DFT results

Crystal  Space group  System  Theory  Remark  Isotropic ²⁷Al hyperfine coupling a [MHz]  Axial ²⁷Al hyperfine coupling b (A∥ = a + 2b) [MHz]
wurtzite AlN  -  Ge_Al-V_Al complex, charge 0, spin 1, about C1 symmetry, nucleus: Al with 4 N at 1.87 to 1.90 Å, 3.17 Å from the atom with the most spin  PBEsol on HSE06 geometries  the isotropic part lacks core polarization  -10.4  0.40
α-Al2O3  R-3c  Mg on Al's site next to N on O's site, charge 0, spin 1, about C1 symmetry, nucleus: Al with 5 O at 1.83 to 1.96 Å and 1 N at 1.93 Å, 1.93 Å from the atom with the most spin  DD-PBE0 on HSE06 geometries  the isotropic part lacks core polarization  -17.0  2.10